## SnPdNi₂ [Ama2, orthorhombic], at 4 GPa
DFT (PBEsol) results
volume: 13.4 Å³/atom

## Ga₃Y [Pm3̄m, cubic]
HISS results
volume: 19.2 Å³/atom

## Nb₆C₅N [P3̄1m, trigonal], -0.5% biaxial strain in the (0001) plane
DFT (r2SCAN) results
volume: 11.0 Å³/atom

## Pt₂CoCr [P4/mmm, tetragonal], +4.5% biaxial strain in the (001) plane, other dimensions held
MACE-MPA-0 (machine-learned potential) results
energy relative to the unstrained cell: 76.66 meV/atom
mean in-plane stress, positive in tension: 17.24 GPa

## HgAg₂GeSe₄ [Pmn2₁, orthorhombic]
SevenNet-0 (machine-learned potential) results
shear modulus (Hill average): 8.38 GPa
Young's modulus (Hill average): 23.56 GPa
Poisson's ratio (Hill average): 0.406
longitudinal speed of sound in a polycrystal: 2.959 km/s
transverse speed of sound in a polycrystal: 1.178 km/s
elastic Debye temperature: 131.4 K

## C₅N₄ [R3c, rhombohedral]
rev-vdW-DF2 results
remark: doubtful
hole mass (harmonic mean over directions): 3.071 m_e

## AuAg₉ [Pmmm, orthorhombic]
DFT (PBEsol) results
remark: doubtful: the k-mesh, or the interpolation on it, may be too coarse
density of states within about 0.2 eV of the Fermi level: 0.261 states/eV per atom

## C₁₀H₁₆O₅ [P1, triclinic], at 0.5 GPa
rVV10 results
lowest optical phonon at the zone centre (negative if imaginary): 65.21 cm⁻¹